At the r²SCAN ΔSCF level, an In atom (with a share of the trapped electrons; neighbours O at 2.07, 2.09 and 2.21 Å; nearest metal Zn at 2.63 Å; 1.83 Å from the defect) at an O vacancy holding one H (charge -1; as H on metal; the missing O was bonded to 2 In, 1 Ga and 1 Zn; nearest metals Zn at 1.8 Å, In at 1.8 Å, Ga at 1.9 Å, In at 2.7 Å and Ga at 3.3 Å) in a-InGaZnO4 (cooling rate 270 K/ps) (remark: not checked against measurements; a learned potential made the glass; it may ionize in a larger cell; metals trap two of the electrons, and in HSE06 such forms are almost never as stable as charge +1; includes a lasting rearrangement of the glass; without the cell's charged background, about 0.2 eV higher per unit of positive charge) shows an In 3d core-level shift (CLS) from the mean In binding energy in the pristine film of -0.92 eV.